Calculated properties

Formula  Method  Si-I distance (new bond in the first product) [Å]  Si-I Mayer bond order (new bond in the first product)  Hirshfeld charge on the Si in the first product [e]  H-C distance (new bond in the second product) [Å]  H-C Mayer bond order (new bond in the second product)
the gas-phase protolysis SiI3CH3 + HI → SiI4 + CH4  ωB97X-D3(BJ)  2.40  1.23  0.15  1.10  1.00